DFT results

Calculations on hexagonal BiSbSe4 in #187 with SCAN yield a near-Fermi-level density of states (DOS, window half-width ≈ 0.2 eV) of 0.651 states/eV per atom.
Calculations on SnSiC2 in P-4m2 with PBE yield an electron effective mass of 0.31 m₀.
With r²SCAN, we obtain for tetragonal lead zirconium titanium oxide (Pb3ZrTi2O9) in #123 a cell length a of 4.034 Å, a c lattice constant of 11.98 Å, a volumetric mass density of 8.109 g/cc and a ⟨dNN⟩ of 2.136 Å.
Calculations on tetragonal magnesium cadmium zinc telluride (MgCd2ZnTe4) in #82 (+0.5% biaxial strain in the (001) plane) with PBE yield an out-of-plane strain ε⊥ for the (001) orientation of -0.613 %.
With PBE, we obtain for HfTiMo2CN3 in P3m1 a cell volume per atom of 10.7 Å3/atom.
Calculations on La3Sb3V2O14 in P1 with r²SCAN yield a net magnetization of 0.00 Bohr magnetons per atom.
With PET-OMat-S (machine-learned potential), we obtain for tetragonal Mn2RhGa intermetallic in #123 an enthalpy of formation of -0.17 eV atom⁻¹.
Calculations on orthorhombic ordered Ge0.5Si0.5O2 in #18 with PBE yield a cell volume per atom of 8.7 Å3/atom.
Calculations on tetragonal ordered In0.5Ga0.5O in #99 with LDA yield a near-Fermi-level density of states (DOS, window half-width ≈ 0.2 eV) of 0.441 states/eV per atom and a mean magnitude of the group velocity on the Fermi surface of 3.176 10⁵ m/s.
Calculations on Cs2SiF6 in Fm-3m (-1% uniaxial strain along [111]) with PBEsol yield a cell length a of 8.842 Å, a volumetric mass density of 3.920 g/cc, a ⟨dNN⟩ of 2.028 Å, a min. F–1NN distance of 1.708 Å, a distance from fluorine to the furthest atom in its first coordination sphere of 1.708 Å and an average transverse strain of 0.338 %. In experiments on unstrained Cs2SiF6 (K2PtCl6 type, Fm-3m), a = 8.87 Å.
Calculations on trigonal ordered WSe0.5Te1.5 in #156 (-0.8% biaxial strain in the (0001) plane) with PBE+D3(BJ) yield a theoretical minimum direct band gap of 1.058 eV.
With vdW-DF-cx, we obtain for Pt5SnPb in P4/mmm a cell volume per atom of 18.2 Å3/atom.